Calculated properties

compound & symmetry & case & theory & remark & result \\
\hline
IrCo & No. 221 & - & revTPSS & not the ground state & net spin moment 1.47 μB/atom \\
Ti$_2$PSb & No. 194 & [11$\bar{2}$0] axis strained uniaxially by +2% & LAK & - & power reflection coefficient at 589 nm 42.88 %; real part of the complex refractive index at 589 nm 3.326; optical constant k at λ = 589 nm 2.139; real part of the complex refractive index at 193 nm 1.688; optical constant k at λ = 193 nm 2.331 \\